r²SCAN0 run on C5A3 (pentacalcium trialuminate) (remark: without LO-TO splitting) finished: highest-frequency Γ mode without LO–TO splitting = 939 1/cm
r2SCAN run on L12 NiPt3 (Pm-3m), (221) surface finished: work function φ = 5.14 eV
r2SCAN run on Mg3Zn2Ga3 (Cmcm), (130) surface finished: γ_surf = 0.81 J/m^2
HSE06 run on orthorhombic zinc tin nitride (Pna2_1) finished: largest eigenvalue of the κ_l tensor at room temperature (HSE06 + BTE) = 47.73 W m-1 K-1
r2SCAN run on NiRu3 (P6_3/mmc), (10-11) surface, no spin finished: work function φ = 4.67 eV
strained cells' stresses (r²SCAN+rVV10) run on Bi4Ga2S9 (P-3c1) finished: AMSET input longitudinal modulus = 102 GPa
a calculation of effective masses (r²SCAN on HSE06's structure, without spin-orbit coupling) run on MgSe4Zn3 (P-43m) finished: splitting between the spin-up and spin-down conduction band minima = 0.00 eV, vertical energy gap from the conduction band edge to the next band up = 1.43 eV, minimum splitting between the top two valence bands near the VBM = 0.00 eV, lowest hole effective mass in any crystal direction = 0.81 m_e, hole effective mass in the heaviest direction = 0.81 m_e, abs(E_v↑ − E_v↓) = 0.00 eV
r²SCAN+rVV10 run on BiSbSr (Cmcm) finished: V/N = 32.2 Å3/atom
isotropic Eliashberg theory in r²SCAN run on Cu3GeSe4 (I-42m) finished: superconducting critical temperature T_c from the isotropic Eliashberg equations = 0.0 K
Boltzmann equation in the hybrid HSE06 run on B3GeO7Rb (Pna2_1) finished: κ_C/(κ_P + κ_C) at room temperature (phonon BTE, HSE06) = 24.79 %, highest-to-lowest directional ratio of lattice thermal conductivity κ_l at room temperature obtained by solving the BTE with HSE06 = 1.46, phonon thermal conductivity κ_ph in the direction where it is lowest, from the Boltzmann equation with HSE06 at room temperature = 1.03 W m-1 K-1, mean relative phonon linewidth at room temperature (BTE, HSE06) = 3.09 %, orientation-averaged phonon thermal conductivity at room temperature calculated with the HSE06 hybrid functional = 1.3 W m-1 K-1
r2SCAN run on TbAgSn (P63mc) finished: formation energy per atom = -0.68 eV per atom
Boltzmann equation in r²SCAN, with P's mass set to 200 run on Cu3PS2Se2 (C2), temperature: 300, mass of: P, mass: 200.0 finished: orientation-averaged phonon thermal conductivity at room temperature from the Boltzmann transport equation using r²SCAN and a modified mass for one element = 4.17 W m-1 K-1, maximum directional κ_L at room temperature from the r2SCAN phonon Boltzmann transport equation with one element's mass modified = 4.60 W m-1 K-1, minimum over directions of the lattice thermal conductivity κ_l at room temperature from r2SCAN Boltzmann transport with mass substitution on one element = 3.86 W m-1 K-1, ratio of κ_ph along the most conductive direction to that along the least conductive at room temperature with one element assigned a different mass (Boltzmann transport, r²SCAN meta-GGA) = 1.19, isotopically pure average lattice thermal conductivity at room temperature (r2SCAN, BTE, one element's mass changed) = 4.18 W m-1 K-1, mean phonon Γ/ω at room temperature (r2SCAN BTE, atomic mass of one species altered) = 4.24 %
Boltzmann equation in r²SCAN+rVV10, with Hg's mass set to 112.4 run on HgSe3Zn2 (Cc), temperature: 300, mass of: Hg, mass: 112.4 finished: orientation-averaged phonon thermal conductivity at room temperature from the Boltzmann transport equation using r²SCAN and a modified mass for one element = 1.91 W m-1 K-1, maximum directional κ_L at room temperature from the r2SCAN phonon Boltzmann transport equation with one element's mass modified = 2.07 W m-1 K-1, minimum over directions of the lattice thermal conductivity κ_l at room temperature from r2SCAN Boltzmann transport with mass substitution on one element = 1.65 W m-1 K-1, ratio of κ_ph along the most conductive direction to that along the least conductive at room temperature with one element assigned a different mass (Boltzmann transport, r²SCAN meta-GGA) = 1.26, isotopically pure average lattice thermal conductivity at room temperature (r2SCAN, BTE, one element's mass changed) = 1.92 W m-1 K-1, mean phonon Γ/ω at room temperature (r2SCAN BTE, atomic mass of one species altered) = 3.47 %
r2SCAN run on Ge2O6Zr (P-31m) finished: κ_ph,a (300 K, r2SCAN BTE) = 17.75 W m-1 K-1, κ_lat,b (300 K, BTE, r2SCAN) = 17.75 W m-1 K-1, c-axis lattice thermal conductivity at room temperature from the Boltzmann transport equation with r2SCAN = 15.90 W m-1 K-1, phonon mean-free-path at a normalised accumulated thermal conductivity of 0.5 at room temperature (Peierls–Boltzmann equation, r²SCAN) = 54.0 nm, average lattice thermal conductivity κ_L at room temperature without isotope scattering (Boltzmann transport equation, r2SCAN) = 17.56 W m-1 K-1, τ_4ph⁻¹/τ_tot⁻¹ for heat-carrying modes (r2SCAN-BTE, T = 300 K) = 2.3 %
derived from AMSET without the carriers' screening of phonons (r²SCAN's bands fitted to HSE06's, with spin-orbit coupling), and from the phonons' Boltzmann equation (r²SCAN) run on Ba3Hf2O7 (I4/mmm) finished: peak n-type ZT at 900 K with the lattice thermal conductivity scaled from 300 K = 0.296
r²SCAN+rVV10 run on chalcopyrite cadmium tin arsenide finished: hyperbolic bandwidth = 0.00 eV, CIE 1976 a,b chroma = 7, CIELAB lightness = 68, redness (a*) = 4, yellowness (b*) = 5, integrated solar absorptance A_sol of an optically flat surface = 62 %